DFT results

Compound & Space group & Method & Remark & Alloy formation enthalpy from the P2/m parent compounds WMo and AlMo [meV per atom] \\
\hline
Mo$_{3}$WAl$_{2}$ & P2/m, #10 & EAM (force field) & doubtful: the cell and its end members may not have kept one structure & 158.8 \\